Simulation summary

- triclinic Y2Be2O5 [P-1], H interstitial (H_i): r2SCAN, against HSE06's band edges defect's donor level, below the conduction-band bottom 1.87 eV, defect's acceptor level, above the valence-band top 3.80 eV, defect's deepest level, from the nearer band edge 1.87 eV, formation energy of interstitial H⁺ at the valence-band top, from H2 gas -2.43 eV
- monoclinic Gd4Ti3O12 [P21/c]: r²SCAN density 6.89 g/cm³, energy above competing phases 81 meV/atom, cohesive energy 6.92 eV/atom
- tetragonal MgHfN2 [I41/amd]: r²SCAN binding energy of a hydrogen-like donor 2.9 meV, orbital radius of a hydrogen-like donor 56.4 Å, static permittivity that screens a point charge 42.8
- trigonal CdSnI4 [P-3m1], H interstitial (H_i): the study of a defect (r2SCAN+rVV10, against HSE06's band edges) defect's formation energy in mid-gap, under the growth that favours it 1.73 eV